{"formula": "BaRhSiH", "sg": "P4/nmm", "xc": "r2SCAN meta-GGA", "enthalpy of formation [eV/atom]": -0.80}
{"formula": "La2Ni2I", "sg": "C2/m", "xc": "r2SCAN meta-GGA", "enthalpy of formation [eV/atom]": -0.78}